Compound  Space group  System  Functional  Result
Sc3Al2N5  I4/mmm  (110) surface, 8.7 Å film  GGA-PBEsol  nearest-neighbor distance averaged over all atoms 2.068 Å; z_max − z_min of the slab's atomic positions 6.584 Å; minimum interatomic distance 1.980 Å
Pd2CdHg3Al2  Pm  -  GGA-PBEsol  average nearest-neighbor distance around Cd (CN = 10) 3.011 Å; average nearest-neighbor distance around Hg (CN = 10) 2.963 Å